Computed values

Crystal & Space group & System & Method & Remark & Result & lab value \\
\hline
Sn2Ti3S5Se5 & P3m1, no. 156 & - & HSE12 & doubtful & calculated direct band gap 0.692 eV & - \\
SnGeSi4 & Imm2 & - & TASK & - & calculated direct band gap 0.697 eV & - \\
ordered In0.4Ga0.4Al0.2P & R3m, no. 160 & - & hybrid DFT (HSE06) & - & calculated direct band gap 1.769 eV & - \\
Rb4AuI3 & Cmmm & - & hybrid DFT (HSE06) & - & calculated direct band gap 3.824 eV & - \\
NbS2Cl2 & C2/m, no. 12 & - & SG4 & - & calculated direct band gap 1.382 eV & - \\
GaCdAuTe3 & Cm, no. 8 & - & hybrid DFT (HSE06) & - & calculated direct band gap 0.204 eV & - \\
Ga2S2Se & I41md, no. 109 & - & sX-LDA & - & calculated direct band gap 3.026 eV & - \\
AgYOS & R-3m, no. 166 & at the lattice parameters of YAgOSe & hybrid DFT (HSE06) & - & calculated direct band gap 1.834 eV & - \\
rock-salt CaTe & Fm-3m & - & PBEsol0 & - & calculated direct band gap 4.209 eV & - \\
Sr2SI2 & P-3m1 & - & DD-PBE0 & - & calculated direct band gap 5.348 eV & - \\
RbBr3 & P-1, no. 2 & - & GW (G0W0@PBE) & - & calculated direct band gap 3.960 eV & - \\
ordered K3AuI0.5Br1.5 & C2, no. 5 & - & hybrid DFT (HSE06) & - & calculated direct band gap 3.861 eV & - \\
ZrHf2Pb3O9 & P3m1, no. 156 & - & hybrid DFT (HSE06) & - & calculated direct band gap 4.189 eV & - \\
ZnSiN2 & I-42d & +1% biaxial strain in the (001) plane, other dimensions held & hybrid DFT (HSE06) & - & calculated direct band gap 4.752 eV & - \\
Ba2NH & P-3m1 & - & GLLB-SC & - & calculated direct band gap 3.309 eV & - \\
ZnBe3Se4 & P-43m, no. 215 & +1.5% (110) biaxial strain, out-of-plane dimension fixed & M05-2X & - & calculated direct band gap 5.663 eV & - \\
Se & P3221, no. 154 & - & r2SCANh & - & calculated direct band gap 1.976 eV & Se (β, P21/c): band gap 1.74 eV \\
GaCdAsSe & R3m, no. 160 & - & hybrid DFT (HSE06) & - & calculated direct band gap 0.981 eV; hole conductivity effective mass (directional harmonic mean) 0.138 mₑ & - \\
BaB2HfO6 & R-3, no. 148 & uniaxial strain ε = +2% along [11-20] & LAK & - & calculated direct band gap 5.434 eV & - \\
Zn2YSbO6 & R3, no. 146 & - & r2SCAN+D3(BJ) & - & calculated direct band gap 3.144 eV & - \\
ordered Na0.5K0.5Cl & R-3m, no. 166 & - & hybrid DFT (HSE06) & - & calculated direct band gap 6.370 eV & - \\
AlZn2AgTe4 & I-42m, no. 121 & - & hybrid DFT (HSE06) & - & calculated direct band gap 1.984 eV; hole conductivity effective mass (directional harmonic mean) 0.312 mₑ; arithmetic mean of the Voigt and Reuss shear moduli 21.06 GPa; Hill Young's modulus EH 54.93 GPa; second-order elastic constant C11 65.16 GPa; second-order elastic constant C12 36.74 GPa & - \\
AgK2CsO2 & I4/mmm, no. 139 & - & hybrid DFT (HSE06) & - & calculated direct band gap 2.936 eV; hole conductivity effective mass (directional harmonic mean) 2.253 mₑ & - \\
Ga4CO4 & I-4, no. 82 & - & B1WC & - & calculated direct band gap 3.404 eV & - \\